{"compound": "K2Co(H2P2O7)2·2H2O", "space_group": "P-1", "method": "r²SCAN+U", "splitting between the top valence band and the next same-spin band [eV]": 0.04, "E_VBM − E_VBM(opposite spin) [eV]": 0.55}
{"compound": "Mg6Rh5Zn", "space_group": "Immm", "method": "r2SCAN meta-GGA", "EFG V_zz (Zn) [×10²¹ V/m²]": 2.85, "EFG asymmetry parameter η at the Zn site": 0.68, "Zn quadrupolar coupling constant C_Q (absolute value) [MHz]": 8.40, "highest zero-field quadrupole resonance frequency of the Zn nuclei [MHz]": 2.34}
{"compound": "Ba2N2S", "space_group": "C2/c", "method": "r²SCAN+rVV10", "hole mass 8° off the c-axis [m_0]": 1.9, "hole effective mass along b [m_0]": 2.0, "hole effective mass m_h* at 8° from the (100) normal [m_0]": 13}
{"compound": "MgSb", "space_group": "Pbca", "method": "r²SCAN+rVV10", "compression modulus [GPa]": 42}